DFT-r2SCAN gives ordered Hf2.5Zr0.5Zn2 (P4/mmm) a mean Bader effective charge QB of Hf of 0.77 e, a mean Bader effective charge QB of Zr of 0.54 e and a mean Bader effective charge QB of Zn of -1.09 e.
DFT-r2SCAN gives La8CoAg2 (C2/m) a mean Bader effective charge QB of La of 0.65 e, a mean Bader effective charge QB of Co of -1.78 e and a mean Bader effective charge QB of Ag of -1.72 e.